Simulation summary

## stannite Cu2CdSiTe4 (I-42m)
an optimally tuned hybrid (PBE-based, with a spin-orbit correction) results
theoretical lowest direct band gap minus fundamental band gap from the optimally tuned hybrid: 0.00 eV

## NaGe2N3 (Cmc2_1)
an optimally tuned hybrid (PBE-based, with a spin-orbit correction) results
theoretical lowest direct band gap minus fundamental band gap from the optimally tuned hybrid: 0.13 eV

## LaCuSe2 (P2_1/c)
an optimally tuned hybrid (PBE-based, with a spin-orbit correction) results
theoretical lowest direct band gap minus fundamental band gap from the optimally tuned hybrid: 0.00 eV

## BaSrO2 (R-3m)
an optimally tuned hybrid (PBE-based, with a spin-orbit correction) results
theoretical lowest direct band gap minus fundamental band gap from the optimally tuned hybrid: 0.00 eV

## Cs2RbErO3 (C2/m)
an optimally tuned hybrid (PBE-based) results
remark: 4f levels left out
theoretical lowest direct band gap minus fundamental band gap from the optimally tuned hybrid: 0.00 eV
tuned fraction of short-range exact exchange: 24.3 %
Wannier spread Ω of the orbital used for tuning: 1.78 Å²

## I-Cu2WS4 (I-42m)
an optimally tuned hybrid (PBE-based, with a spin-orbit correction) results
theoretical lowest direct band gap minus fundamental band gap from the optimally tuned hybrid: 0.35 eV

## Cd2Si2AsP3 (C2)
an optimally tuned hybrid (PBE-based, with a spin-orbit correction) results
theoretical lowest direct band gap minus fundamental band gap from the optimally tuned hybrid: 0.00 eV

## BaCaZr2O6 (Imm2)
an optimally tuned hybrid (PBE-based, with a spin-orbit correction) results
theoretical lowest direct band gap minus fundamental band gap from the optimally tuned hybrid: 0.04 eV

## BaGaF5 (P2_12_12_1)
an optimally tuned hybrid (PBE-based, with a spin-orbit correction) results
theoretical lowest direct band gap minus fundamental band gap from the optimally tuned hybrid: 0.00 eV

## Sr3Al2As4 (C2/c)
an optimally tuned hybrid (PBE-based, with a spin-orbit correction) results
theoretical lowest direct band gap minus fundamental band gap from the optimally tuned hybrid: 0.00 eV

## RbCaZrF7 (Cmcm)
an optimally tuned hybrid (PBE-based, with a spin-orbit correction) results
theoretical lowest direct band gap minus fundamental band gap from the optimally tuned hybrid: 0.00 eV

## Mg4TeSe3 (P-43m)
an optimally tuned hybrid (PBE-based, with a spin-orbit correction) results
theoretical lowest direct band gap minus fundamental band gap from the optimally tuned hybrid: 0.00 eV

## Ga3VO7 (R3m)
an optimally tuned hybrid (PBE-based, with a spin-orbit correction) results
theoretical lowest direct band gap minus fundamental band gap from the optimally tuned hybrid: 0.02 eV

## CaCd2Se2S (Cmc2_1)
an optimally tuned hybrid (PBE-based, with a spin-orbit correction) results
theoretical lowest direct band gap minus fundamental band gap from the optimally tuned hybrid: 0.00 eV

## chalcopyrite CuGaS2
an optimally tuned hybrid (PBE-based, with a spin-orbit correction) results
theoretical lowest direct band gap minus fundamental band gap from the optimally tuned hybrid: 0.00 eV

## CsTaS3 (P6_3mc)
an optimally tuned hybrid (PBE-based, with a spin-orbit correction) results
theoretical lowest direct band gap minus fundamental band gap from the optimally tuned hybrid: 0.00 eV

## K2NaGaAs2 (Ibam)
an optimally tuned hybrid (PBE-based, with a spin-orbit correction) results
theoretical lowest direct band gap minus fundamental band gap from the optimally tuned hybrid: 0.00 eV

## Ca2Ge3O8 (C2/m)
an optimally tuned hybrid (PBE-based, with a spin-orbit correction) results
theoretical lowest direct band gap minus fundamental band gap from the optimally tuned hybrid: 0.32 eV

## AgHgCdAlS4 (I-4)
an optimally tuned hybrid (PBE-based, with a spin-orbit correction) results
theoretical lowest direct band gap minus fundamental band gap from the optimally tuned hybrid: 0.00 eV

## CaMg2F6 (P-31m)
an optimally tuned hybrid (PBE-based) results
theoretical lowest direct band gap minus fundamental band gap from the optimally tuned hybrid: 0.02 eV
tuned fraction of short-range exact exchange: 47.7 %
Wannier spread Ω of the orbital used for tuning: 0.56 Å²

## AgCuZnSiTe4 (I-4)
an optimally tuned hybrid (PBE-based, with a spin-orbit correction) results
theoretical lowest direct band gap minus fundamental band gap from the optimally tuned hybrid: 0.00 eV

## Ba5Al6O14 (Cmc2_1)
an optimally tuned hybrid (PBE-based, with a spin-orbit correction) results
theoretical lowest direct band gap minus fundamental band gap from the optimally tuned hybrid: 0.16 eV

## Ba3Sc4O9 (R-3m)
an optimally tuned hybrid (PBE-based, with a spin-orbit correction) results
theoretical lowest direct band gap minus fundamental band gap from the optimally tuned hybrid: 0.29 eV

## half-Heusler TiPtGe (F-43m)
an optimally tuned hybrid (PBE-based, with a spin-orbit correction) results
theoretical lowest direct band gap minus fundamental band gap from the optimally tuned hybrid: 0.99 eV